Sn2Mn3 in Pnma, no. 62, (100) surface, terminated by 2 Mn over MnSn by r2SCAN → surface energy σ 1.21 J/m^2
In3ZnRh3 in R-3m, no. 166, (01-12) surface, terminated by half a layer of Rh2In2 over RhZnIn by r2SCAN → surface energy σ 1.32 J/m^2
Cu2CaS2 in P-3m1, no. 164, (10-11) surface, terminated by Cu over S by r2SCAN → surface energy σ 0.37 J/m^2
rhombohedral barium bismuthate in R-3, no. 148, (11-20) surface, terminated by O over O and O by r2SCAN → surface energy σ 0.65 J/m^2
La3FeAl3Ge2 in P-62m, (10-10) surface, ending in La over Ge by r2SCAN → surface energy σ 1.05 J/m^2
HP2-silicon disulfide, (111) surface, terminated by S over Si and 4 S by r2SCAN → surface energy σ 0.45 J/m^2
Ta2Si (ditantalum silicide) in Pnma, no. 62, (100) surface, terminated by half a layer of Si over Ta by r2SCAN → surface energy σ 2.85 J/m^2
MnZrSi in Pnma, no. 62, (001) surface, terminated by Zr over Si by r2SCAN → surface energy σ 2.33 J/m^2
ZnBeGe2As4 in I-42m, no. 121, (101) surface, terminated by half a layer of Zn over As by r2SCAN → surface energy σ 1.07 J/m^2
δ-chromium, (100) surface, terminated by half a layer of Cr over 3 Cr by r2SCAN → surface energy σ 3.72 J/m^2 [expt.: Cr (Im-3m): mean surface energy = 2.3 J/m² (solid-vapor, at the melting point)]
GeSb4S7 in P21/m, (101) surface, ending in half a plane of S over half a plane of S and SbS by r2SCAN+rVV10 → surface energy σ 0.26 J/m^2
Sn2PdLa in Cmcm, no. 63, (010) surface, terminated by Sn over La by r2SCAN → surface energy σ 1.17 J/m^2
Ta2La3N5S2 in I4/mmm, no. 139, (001) surface, terminated by S over La by r2SCAN → surface energy σ 0.38 J/m^2
CsLuCdTe3 in Cmcm, (011) surface, ending in Cd over Te by r2SCAN+rVV10 → surface energy σ 0.42 J/m^2
Sr6Ge5N2 in Pmmn, no. 59, (011) surface, terminated by Sr over Ge by r2SCAN → surface energy σ 0.90 J/m^2
Fe2HoGe2 in I4/mmm, no. 139, (101) surface, terminated by half a layer of Ho over Fe by r2SCAN → surface energy σ 1.68 J/m^2
Ca2SrO3 in P-3m1, no. 164, (10-12) surface, terminated by Ca2SrO3 over Ca2SrO3 by r2SCAN → surface energy σ 0.69 J/m^2
RuLiF6 in R-3, no. 148, (01-12) surface, terminated by F over 2 F by r2SCAN → surface energy σ 0.15 J/m^2
ErCu2Si2 in I4/mmm, (103) surface, ending in Cu over Si by r2SCAN → surface energy σ 1.45 J/m^2
V8O15 in P-1, (011) surface, ending in O over O, O, 2 O and V by r2SCAN → surface energy σ 1.11 J/m^2
La2YMg6 in P6/mmm, (11-20) surface, ending in Mg (out of 3 Mg) over 2 Mg (out of 3 Mg) and La2Y by r2SCAN → surface energy σ 0.93 J/m^2
LaSnO in P4/nmm, (100) surface, ending in LaSnO over LaSnO by r2SCAN → surface energy σ 0.74 J/m^2
cubic Laves phase Co2Y, (100) surface, terminated by half a layer of Co over Y by r2SCAN → surface energy σ 1.54 J/m^2
Chevrel-phase Mo6HgS8, (10-11) surface, terminated by half a layer of Hg over S by r2SCAN → surface energy σ 0.41 J/m^2
Sn2Au2Sr in P4/nmm, no. 129, (112) surface, terminated by AuSn over Sr2Au2Sn2 by r2SCAN → surface energy σ 0.60 J/m^2
La5Ge3 in P63/mcm, (10-10) surface, ending in Ge over La by r2SCAN → surface energy σ 0.96 J/m^2
zinc-blende ZnS in F-43m, no. 216, (100) surface, terminated by half a layer of Zn over S by r2SCAN → surface energy σ 0.79 J/m^2
AgTeO2(NO3) in Pbcn, (100) surface, ending in O over O and AgTeON by r2SCAN → surface energy σ 0.30 J/m^2
C24H26Cd2N4O10 in P-1, no. 2, (010) surface, terminated by H (out of HO) over H (out of CH2O2), CH (out of CH2), H (out of CH2), Cd, CHO2 (out of CH2O2), O (out of HO) and HN by r2SCAN+rVV10 → surface energy σ 0.45 J/m^2
LiAsO3 in C2/c, (010) surface, ending in Li over half a plane of O and Li by r2SCAN → surface energy σ 0.45 J/m^2
hcp Au in P63/mmc, (10-11) surface, ending in Au over Au by r2SCAN → surface energy σ 0.98 J/m^2 [expt.: Au (fcc, Fm-3m): mean surface energy = 1.4 J/m²]
ZrTe (zirconium monotelluride) in P-6m2, no. 187, (11-20) surface, terminated by ZrTe over ZrTe by r2SCAN → surface energy σ 1.10 J/m^2